crystal	system	theory	remark	Arrhenius desorption activation energy of the intact molecule at 400 °C [eV]	base-10 logarithm of the rate constant for desorption of the intact molecule in s⁻¹ at 250 °C	base-10 logarithm of the rate constant for desorption of the intact molecule in s⁻¹ at 400 °C	base-10 logarithm of the rate constant for desorption of the intact molecule in s⁻¹ at 550 °C
clean (100)-oriented TiN surface	WCl5 adsorbed on a full inhibitor layer of aniline (bound by aniline → C6H6N* + ½ H2; 4.5 per nm²), less one molecule per cell,, 1.78 nm² cell	transition-state theory on optB88-vdW//r2SCAN+rVV10	not checked against measurements; the adsorbed precursor is ionized, so this holds only at about one per cell; with estimated vibrations	0.97	7.6	9.7	11.0